Computed values

monoclinic GeAsSe [#12]
functional: r2SCAN+SOC
remark: The undoped crystal's own electrons and holes change the coefficient by 10 μV/K or more up to 10¹⁸ per cm³ at 600 K and up to 10¹⁹ at 900 K, and the second set's often at heavier doping and lower temperature too. Those values, of which some even have their sign reversed, hang on the gap, and on giving electrons and holes the same relaxation time. r2SCAN usually makes a gap too narrow. HSE06 gives these bands a gap of 1.06 eV
ni(600 K): 2.2e+17 per cm³
ni(900 K): 3.7e+18 per cm³

orthorhombic SrCu₂SiSe₄ [#23]
functional: HSE06+SOC
ni(600 K): 6.1e+13 per cm³
ni(900 K): 7.9e+15 per cm³

monoclinic NbO₂ (niobium dioxide) [#12]
functional: HSE06+SOC
ni(300 K): 1.8e+17 per cm³
ni(600 K): 1.4e+19 per cm³
ni(900 K): 7.9e+19 per cm³

hexagonal Pd2Ge [P-62m]
functional: HSE06+SOC
ni(300 K): 2.6e+21 per cm³
ni(600 K): 2.6e+21 per cm³
ni(900 K): 2.7e+21 per cm³

CaGe3S4 [Cmcm]
functional: HSE06+SOC
ni(600 K): 4.3e+14 per cm³
ni(900 K): 3.4e+16 per cm³

Cu2HgSiSe2S2 [C2]
functional: HSE06+SOC
ni(600 K): 1.8e+14 per cm³
ni(900 K): 2.2e+16 per cm³

orthorhombic Sr₂MgAsP [#36]
functional: HSE06+SOC
ni(900 K): 1e+15 per cm³

Sr3P4 [Fdd2]
functional: HSE06+SOC
ni(900 K): 3.2e+16 per cm³

W2Se3S [P-6m2]
functional: r2SCAN+SOC
remark: The undoped crystal's own electrons and holes change the coefficient by 10 μV/K or more up to 10¹⁸ per cm³ at 600 K and up to 10¹⁹ at 900 K, and the second set's often at heavier doping and lower temperature too. Those values, of which some even have their sign reversed, hang on the gap, and on giving electrons and holes the same relaxation time. r2SCAN usually makes a gap too narrow. HSE06 gives these bands a gap of 0.77 eV
ni(300 K): 6.8e+14 per cm³
ni(600 K): 3.6e+17 per cm³
ni(900 K): 3.6e+18 per cm³

monoclinic Sr₂AgSbO₆ [#14]
functional: r2SCAN+SOC
remark: The undoped crystal's own electrons and holes change the coefficient by 10 μV/K or more up to 10¹⁸ per cm³ at 900 K, and the second set's often at heavier doping and lower temperature too. Those values hang on the gap, and on giving electrons and holes the same relaxation time. r2SCAN usually makes a gap too narrow. HSE06 gives these bands a gap of 2.50 eV
ni(900 K): 1.9e+17 per cm³

PbTi2O6 [C2/m]
functional: r2SCAN+SOC
remark: The undoped crystal's own electrons and holes change the coefficient by 10 μV/K or more up to 10¹⁸ per cm³ at 900 K, and the second set's often at heavier doping and lower temperature too. Those values hang on the gap, and on giving electrons and holes the same relaxation time. r2SCAN usually makes a gap too narrow. HSE06 gives these bands a gap of 2.24 eV
ni(900 K): 5.2e+16 per cm³

orthorhombic SrCaZnSb₂ [#36]
functional: r2SCAN+SOC
remark: The undoped crystal's own electrons and holes change the coefficient by 10 μV/K or more up to 10¹⁹ per cm³ at 600 K and up to 10¹⁹ at 900 K, and the second set's often at heavier doping and lower temperature too. Those values, of which some even have their sign reversed, hang on the gap, and on giving electrons and holes the same relaxation time. r2SCAN usually makes a gap too narrow. HSE06 gives these bands a gap of 0.42 eV
ni(300 K): 3.2e+16 per cm³
ni(600 K): 1.3e+18 per cm³
ni(900 K): 6.3e+18 per cm³